DFT results

Within DFT-r2SCAN, interstitial O in a-InGaZnO4 at a reduced density of 5.24 g/cm³ (charge 0, as a peroxide ion, with O bonded to Ga at 1.93 Å, In at 2.28 Å, and O bonded to Zn at 1.96 Å, In at 2.22 Å) (remark: a learned potential made the glass) is found to have a O-O bond length of 1.492 Å, a highest harmonic wavenumber of the defect's atoms, with the host held of 844 cm-1 and a mean Bader charge of that O of -0.70 e.